transition-state theory on ωB97M-V//r2SCAN+rVV10 gives HfI4 adsorbed on a full inhibitor layer of trimethoxy(propyl)silane (bound by Si(nPr)(OMe)3 + H* → SiC5H13O2* + CH4O; 2.8 per nm²) on a-SiO2 with an OH site density of 4.1 sites/nm² (1.45 nm² surface unit cell, gas-phase pressure of 10 Pa) (remark: not checked against measurements; one patch of a glass that a learned potential made; the slab has a lower form; with estimated vibrations) a log10 θeq of the intact molecule at 250 °C, neglecting reactions of -9.1.